Calculated properties

Calculations on an inhibitor layer of (dimethylamino)trimethylsilane (bound by SiMe3(NMe2) → SiC3H9* + C2H6N*) on Ru(0001) with a (2×2) overlayer of 0.25 ML O in hcp hollow sites (1.76 nm² of surface per supercell) with optB88-vdW//r²SCAN+rVV10 (remark: r2SCAN+rVV10 missed its lab check on layers' densities and losses) yield a saturation coverage (until sites run out or further molecules gain over 0.7 eV less than the first) of 1.1 molecules per nm².
With CCSD(T)//ωB97X-D3(BJ), we obtain for gaseous COBr (name: bromooxocarbon) (remark: not checked against measurements) a vertical ionization energy of 9.96 eV, a vertical electron affinity of 2.12 eV, an adiabatic electron affinity (the anion is in loosely held pieces) of 3.55 eV and an anion vertical detachment energy (the anion is in loosely held pieces) of 3.37 eV.
With HSE06 on r²SCAN geometries, we obtain for an O atom (bonded to 1 Ga and 3 Zn; 3.00 Å from the defect) at an O vacancy (charge +2; the missing O was bonded to 1 In, 1 Ga and 2 Zn; nearest metals Ga at 1.9 Å, In at 2.4 Å, Zn at 2.4 Å, Zn at 2.9 Å and Zn at 3.0 Å) in a-In–Ga–Zn–O with cation ratio In:Ga:Zn = 3:1:2 (remark: such values missed their lab check; a learned potential made the glass; includes a lasting rearrangement of the glass) a quadrupole coupling C_Q of ¹⁷O of 3.69 MHz.
Calculations on the reaction TaO2I(g) + e⁻ → TaO2(g) + I⁻(g) with CCSD(T)//ωB97X-D3(BJ) (remark: not checked against measurements) yield a thermochemical threshold energy at 0 K of 0.21 eV.
With r²SCAN on r²SCAN+rVV10 geometries, we obtain for one H2 molecule in vitreous Al2SiO5 (in the ring of 5 Al, 1 Si and 6 O forming one cell's limiting constriction, whose centre lies 1.75 Å from the nearest atom of the undistorted network, shortest contact 1.90 Å for H···O) (remark: not checked against measurements; a learned potential made the glass) a barrier to permeation (highest point of the easiest path through the glass, relative to the free gas) of 1.43 eV.
With HISS, we obtain for a vacant Si site in zircon-type HfSiO4 (net spin moment: 3 μB for charge +1, 2 μB for charge 0) (remark: the same atoms are lower as another defect; the spin is unsure; from an extrapolated curve; such barriers missed their lab check, and real ones can be far lower) a classical capture barrier from the configuration-coordinate curves (hole capture at charge 0) of 0.06 eV.
With r²SCAN+rVV10, we obtain for a 2-atom Ru cluster on bare AlN(10-10) (lowest form found, unreacted with the surface) (remark: this method missed its lab check) a binding energy per atom against isolated adatoms (positive if bound) of 0.99 eV, an energy to detach one atom as an isolated adatom of 1.98 eV, an energy per atom relative to the bulk metal of 2.65 eV and a binding energy per atom against free atoms (positive if bound) of 4.02 eV.
With HSE06-D3(BJ)//r²SCAN+rVV10 with a CCSD(T) cluster correction, we obtain for the etch step (*O)2SiF2 + H2S(g) → (*O)SiF2(SH) + *OH (H2S breaking the Si-O back bond) on α-quartz SiO2(0001) with 9.7 geminal silanols per nm² (1.44 nm² cell) (remark: r2SCAN+rVV10 missed its lab check on barriers; a higher saddle may lie on the way) an activation barrier (from the adsorbed state) of 2.41 eV, a transition-state energy (relative to the separated reactants) of 1.91 eV and a reverse barrier of 1.35 eV.